First-principles data

polar o-ZrO2 co-doped on the cation sublattice with Si (3.12%) and Ce (3.12%) (stress-free, one quasi-random Zr30SiCeO64 cell, single domain, axis 1 the long one and 3 along the polarization as counted from fluorite) was studied in r2SCAN+rVV10 (remark: not checked against measurements), where its piezoelectric constant e33 equals -1.88 C/m², its piezoelectric constant e31 equals -1.92 C/m², its piezoelectric constant e32 equals -2.05 C/m², its piezoelectric constant e15 equals -0.24 C/m² and its piezoelectric constant e24 equals 1.68 C/m².

Within r2SCAN, polar o-phase HfO2 (Pca21, No. 29) with Se at an anion-site fraction of 3.12% (stress-free, Hf32O62Se2 cell, single domain, axis 1 the long one and 3 along the polarization as counted from fluorite) (remark: not checked against measurements) is found to have a piezoelectric constant e33 of -1.42 C/m², a piezoelectric constant e31 of -1.59 C/m², a piezoelectric constant e32 of -1.82 C/m², a piezoelectric constant e15 of -0.27 C/m² and a piezoelectric constant e24 of 0.61 C/m².

Within PBEsol, polar o-Hf0.5Zr0.5O2 co-doped on the cation sublattice with Zn (6.25%) and W (6.25%) (stress-free, one quasi-random Hf14Zr14Zn2W2O64 cell, single domain, axis 1 the long one and 3 along the polarization as counted from fluorite) (remark: not checked against measurements) is found to have a piezoelectric constant e33 of -1.47 C/m², a piezoelectric constant e31 of -2.09 C/m², a piezoelectric constant e32 of -1.61 C/m², a piezoelectric constant e15 of -0.30 C/m² and a piezoelectric constant e24 of 0.71 C/m².

polar orthorhombic (Pca21) ZrO2 with Zn on 6.25% of the cation sites and Mo on 6.25% of the cation sites (stress-free, one quasi-random Zr28Zn2Mo2O64 cell, single domain, axis 1 the long one and 3 along the polarization as counted from fluorite) was studied in LDA (remark: not checked against measurements), where its piezoelectric constant e33 equals -1.88 C/m², its piezoelectric constant e31 equals -1.81 C/m², its piezoelectric constant e32 equals -1.90 C/m², its piezoelectric constant e15 equals -0.21 C/m² and its piezoelectric constant e24 equals 0.85 C/m².

Within r2SCAN, polar o-HfO2 co-doped on the cation sublattice with Sc (3.12%) and P (3.12%) (stress-free, one quasi-random Hf30ScPO64 cell, single domain, axis 1 the long one and 3 along the polarization as counted from fluorite) (remark: not checked against measurements) is found to have a piezoelectric constant e33 of -1.19 C/m², a piezoelectric constant e31 of -2.07 C/m², a piezoelectric constant e32 of -1.55 C/m², a piezoelectric constant e15 of -0.30 C/m² and a piezoelectric constant e24 of 0.59 C/m².

wurtzite ZnO with Ga on 12.5% of the cation sites and compensating vacancies on 6.25% of the cation sites (stress-free, one quasi-random Zn39Ga6O48 cell, single domain) was studied in PBEsol (remark: not checked against measurements), where its piezoelectric constant e33 equals 1.26 C/m², its piezoelectric constant e31 equals -0.48 C/m², its piezoelectric constant e15 equals -0.43 C/m² and its piezoelectric constant e31,f of a clamped film equals -1.10 C/m².

Sr-doped polar orthorhombic (Pca2_1) ZrO2 with Sr on 3.12% of cation sites, compensating vacancies on 1.56% and uncompensated vacancies on 3.12% of the O sites (stress-free, one quasi-random Zr31SrO61 cell, single domain, axis 1 the long one and 3 along the polarization as counted from fluorite) was studied in HSE06 (remark: not checked against measurements), where its piezoelectric constant e33 equals -1.44 C/m², its piezoelectric constant e31 equals -1.42 C/m², its piezoelectric constant e32 equals -1.56 C/m², its piezoelectric constant e15 equals -0.23 C/m² and its piezoelectric constant e24 equals 0.58 C/m².

polar orthorhombic (Pca21) Hf0.5Zr0.5O2 with Tb on 6.25% of the cation sites and compensating vacancies on 1.56% of the O sites (stress-free, one quasi-random Hf15Zr15Tb2O63 cell, single domain, axis 1 the long one and 3 along the polarization as counted from fluorite) was studied in HSE06 (remark: not checked against measurements), where its piezoelectric constant e33 equals -1.25 C/m², its piezoelectric constant e31 equals -1.64 C/m², its piezoelectric constant e32 equals -1.51 C/m², its piezoelectric constant e15 equals -0.27 C/m² and its piezoelectric constant e24 equals 0.56 C/m².